{"formula": "FeCoPtNi5", "sg": "Pmm2", "xc": "PET-OMat-S (machine-learned potential)", "lowest zone-center optical phonon frequency (negative if imaginary) [cm-1]": 118.2}
{"formula": "Mg3ZnS4", "sg": "P-43m", "xc": "PBEsol", "V/N [Å^3/atom]": 21.7}
{"formula": "CoPt7", "sg": "Fm-3m", "case": "no spin", "xc": "TM", "DOS within ~0.4 eV of EF [states/eV per atom]": 1.722}
{"formula": "NaAuO2", "sg": "Cmcm", "xc": "PBEsol", "unit cell dimension a [angstrom]": 3.583, "cell length b [angstrom]": 11.27, "c-axis lattice parameter [angstrom]": 5.931, "ρ_calc [g/cc]": 6.986, "average nearest-neighbor distance [angstrom]": 2.114}
{"formula": "C24H12", "sg": "P21/c", "case": "at 1 GPa", "xc": "r²SCAN+D3(BJ)", "remark": "without LO-TO splitting", "ω_max(Γ) [cm-1]": 3219}
{"formula": "Al2MoO6", "sg": "P-31m", "xc": "PBEsol", "V/N [Å^3/atom]": 9.3}
{"formula": "SrNi2O3", "sg": "Cmmm", "xc": "PET-OMat-S (machine-learned potential)", "bulk modulus K [GPa]": 83}
{"formula": "CsRbBrI", "sg": "P4/mmm", "xc": "r²SCAN+D4", "remark": "without LO-TO splitting", "ω_max(Γ) [cm-1]": 88}
{"formula": "Li2Se2SbPS2", "sg": "Pm", "xc": "PBEsol", "E_f [eV atom⁻¹]": -0.62}
{"formula": "Rh4Sb4SeS3", "sg": "R3", "case": "-1.5% biaxial strain in the (0001) plane", "xc": "PBEsol", "hole effective mass mh* harmonically averaged over directions [m_0]": 0.361, "strain energy [meV/atom]": 7.023, "mean in-plane normal stress in the tension-positive convention [GPa]": -4.050}
{"formula": "CdI2-type SiS2", "case": "+4.5% shear strain between [0001] and [1-100]", "xc": "PBEsol+D3(BJ)", "calculated bandgap [eV]": 0.98}
{"formula": "MgTiNi4", "sg": "F-43m", "xc": "r2SCAN", "E_f [eV atom⁻¹]": -0.29}
{"formula": "FrKMnF5", "sg": "Pmmm", "case": "+3.6% shear strain between [001] and [100]", "xc": "M05-2X", "net magnetization [μB/atom]": 0.00}
{"formula": "MoCo3Si4", "sg": "R3", "case": "-0.5% biaxial strain in the (0001) plane", "xc": "r2SCAN", "DOS within ~0.2 eV of EF [states/eV per atom]": 0.686, "strain energy [meV/atom]": 0.616, "mean in-plane normal stress in the tension-positive convention [GPa]": -1.774}
{"formula": "Li2PbSnO4", "sg": "P-6m2", "xc": "MACE-MPA-0 (machine-learned potential)", "V/N [Å^3/atom]": 14.6}
{"formula": "Nb5Ir4Pd", "sg": "P4/mmm", "xc": "r2SCAN", "V/N [Å^3/atom]": 15.9}